Computed values

rev-vdW-DF2 predicts that *HCO → *CO + *H over Ru(10-11) (remark: this method missed its lab check) has an activation barrier from the adsorbed reactant of 0.53 eV.